Simulation summary

At the r2SCAN+rVV10 level, a surface Ir atom (bonded to 9 Ir, and to F of the adsorbate; 1.2 Å below the adsorbate-free surface's top heavy atom; one of 2 alike) beside intact adsorbed MoF6 on (111) surface of iridium with 25% of its fcc hollows occupied by oxygen in a 2×2 superstructure (at a coverage of 0.98/nm²) (remark: partly dissociated, with a bond stretched by over 18%; a bond of the surface opens) shows a lower end of the Ir–Ir bond-length range of 2.66 Å, a max. Ir-Ir bond distance of 2.75 Å and an Ir(surface)-F(adsorbate) bond distance of 2.01 Å.